Benchmark for G-phase Sc6Co16Si7

Lattice constant a: calculated: PBE 11.38 Å | experiment: 11.438 Å (Mg6Cu16Si7 type)